Calculated properties

Sn₂Ge₅Si₅ [P3m1], [11-20] axis strained uniaxially by +1% by PBE → elastic strain energy 0.841 meV atom⁻¹, uniaxial normal stress (compression negative) 1.101 GPa
Cd5ZnSSe5 [Pm], +1.2% uniaxial strain along [010] by RPBE → elastic strain energy 0.539 meV atom⁻¹, uniaxial normal stress (compression negative) 0.494 GPa